DFT results

The Ti_Hf-Hᵢ complex in polar orthorhombic hafnia (Pca2₁) (charge -3, spin 1, about C1 symmetry, nucleus: O with 2 Hf at 1.99 to 2.06 Å and 1 Ti at 2.21 Å, 2.21 Å from the atom with the most spin) was studied in DD-PBE0 on HSE06 geometries (remark: the electron may be partly the host's own), where its ¹⁷O A_iso equals 1.47 MHz, its A_dip(¹⁷O) (A∥ = A_iso + 2A_dip) equals -0.66 MHz, its CQ(¹⁷O) equals 1.29 MHz and its spin-up minus spin-down electron count in the atom's Voronoi cell equals 0.035 electrons.